Calculated properties

* MgCu$_2$O$_4$ in Imma, orthorhombic, oxygen-site nitrogen (N$_{O}$) (next to 2 Cu and 2 Mg), 6.25% N: PBEsol lattice constant a 5.824 Å, lattice constant b 5.862 Å, lattice constant c 8.212 Å, mean distance from the doped site to its 4 nearest neighbours 2.005 Å, change in volume per atom 0.576 %